Calculated properties

Formula	Space group	Method	Remark	Net moment [μB/atom]
orthorhombic CuAsSe	Pnma	r2SCAN meta-GGA	-	0.00
α-tungstic oxide	P4/nmm	r2SCAN+D4	-	0.00
orthorhombic KCuTiTe$_3$	Cmcm	r2SCAN+rVV10	-	0.00
monoclinic antimony(III) oxide fluoride (SbOF)	P2$_1$/c	r2SCAN+D4	-	0.00
hexagonal ordered W$_{0.75}$Mo$_{0.25}$SeS	P$\bar{6}$m2	r2SCAN+D4	-	0.00
cubic lead fluorochloride (PbClF)	F$\bar{4}$3m	DFT (PBEsol)	-	0.00
LuBO3	Cmcm	r2SCAN meta-GGA	-	0.00
cubic Na$_6$BaCl$_8$	Fm$\bar{3}$m	r2SCAN+rVV10	-	0.00
tetragonal AlPd4Tm	I4/mmm	r2SCAN meta-GGA	4f moments left out	0.00
rhombohedral KSr$_2$SbTe$_4$	R$\bar{3}$m	r2SCAN+rVV10	-	0.00
tetragonal Tl$_3$Cu$_2$Se$_3$	P4mm	r2SCAN meta-GGA	-	0.00
tetragonal ScZrRe	I4mm	r2SCAN+rVV10	-	0.00
monoclinic potassium germanium trichloride (KGeCl$_3$)	P2$_1$/m	r2SCAN+rVV10	-	0.00
tetragonal Li$_3$Pt$_2$Bi$_2$	P$\bar{4}$m2	r2SCAN meta-GGA	-	0.00
orthorhombic ordered BiSI$_{0.5}$Br$_{0.5}$	Pmc2$_1$	rev-vdW-DF2	-	0.00
cubic Li$_2$CuSn	F$\bar{4}$3m	r2SCAN meta-GGA	-	0.00
orthorhombic BaCuSbTe$_3$	Pmn2$_1$	r2SCAN meta-GGA	-	0.00
tetragonal Al$_2$CTe	I$\bar{4}$2d	r2SCAN meta-GGA	-	0.00
NaTlS2O6	R3m	r2SCAN meta-GGA	-	0.00
cubic ordered CsMg$_{0.5}$Hg$_{0.5}$Br$_3$	Fm$\bar{3}$m	r2SCAN meta-GGA	-	0.00
tetragonal NaBCl$_4$	I$\bar{4}$2m	r2SCAN+rVV10	-	0.00
RbNa2Au3P2	R-3m	r2SCAN+rVV10	-	0.00
CsAgO2	Cmcm	r2SCAN meta-GGA	-	0.00
tetragonal YAu$_2$	I4/mmm	r2SCAN meta-GGA	-	0.00
orthorhombic zinc gallium oxide (ZnGa$_2$O$_4$)	Imma	r2SCAN meta-GGA	-	0.00
trigonal CdTc$_2$O$_6$S$_2$	P$\bar{3}$m1	r2SCAN meta-GGA	-	0.00
2H-molybdenum(IV) telluride	-	vdW-DF3-opt2	-	0.00
rhombohedral RbLaSe$_2$	R$\bar{3}$m	r2SCAN+rVV10	-	0.00
cubic Pb$_2$ZnTeO$_6$	Fm$\bar{3}$m	r2SCAN meta-GGA	-	0.00
TcPdAl2	Fm-3m	DFT (PBE)	-	0.00
Bi2InAlSe6	R3m	r2SCAN+rVV10	-	0.00
LaCoSi2	Cmcm	r2SCAN meta-GGA	-	0.00